Calculated properties

- BaTa2O6 (space group P63/mcm): DFT (PBE) calculated smallest direct band-gap energy Eg,dir 4.40 eV [experiment: BaTa2O6 (tetragonal, P4/mbm): band gap = 3.8 eV]
- KBBr4 (space group Cmcm): DFT (PBE) volume per atom 36.8 A^3/atom
- OsBe4Si (space group F-43m): r2SCAN meta-GGA calculated energy band gap 0.00 eV
- Sr3PbI4F4 (space group P4mm): HSE06+D3 formation energy -2.72 eV/atom
- Mn2TiTcO6 (space group R-3): r2SCAN+U net spin moment 0.00 Bohr magnetons per atom
- 1T-Sc2CCl2: diffusion Monte Carlo on cohesion (with LDA's fixed nodes, against r2SCAN) ΔE_coh (DMC − DFT) -0.08 eV/atom
- LiCaAgC4 (space group Cm): r2SCAN meta-GGA volume per atom 14.3 A^3/atom
- Nb4NiB4 (space group Immm): DFT (PBE) crystal density 7.64 g cm⁻³, energy above the lowest-energy combination of other phases 37 meV/atom, cohesive energy (E_coh) 7.10 eV/atom, density of states at the Fermi level 0.51 per eV per atom